Formula, Symmetry, System, Method, Mean nearest-neighbour distance [angstrom], Average of the 3 shortest interatomic distances from the S site [angstrom]
Ti2SnPtS8, No. 10, in the Ti2SnPtSe8 lattice, r²SCAN+D3(BJ), 2.471, 2.499